Calculated properties

| Compound | Case | Method | Remark | Ionization energy I at the face with positive polarization charge [eV] | EA (positive polar face) [eV] | Calculated electronic band gap (counting any surface states) [eV] |
|---|---|---|---|---|---|---|
| a free-standing (101) film of 8 cation layers cut from polar orthorhombic (Pca21) HfO2 | polar axis c, with 3 H2O taken up on each face per 36 Å² cell | r²SCAN+rVV10 | not checked against measurements; it may have no barrier to the lower form; sensitive to the arrangement of H; only metastable; the k-mesh can miss a band edge | 3.98 | 0.78 | 3.20 |